N2H4* → 2 NH2* on Cp-precovered Ru(0001) (1.3 Cp/nm²), 1.59 nm² cell / r2SCAN+rVV10//rev-vdW-DF2 (remark: the same calculation in rev-vdW-DF2 missed its lab check on clean surfaces' barriers; any barrier to entering the layer is left out) / energy of the transition state relative to the gas-phase reactant: -1.23 eV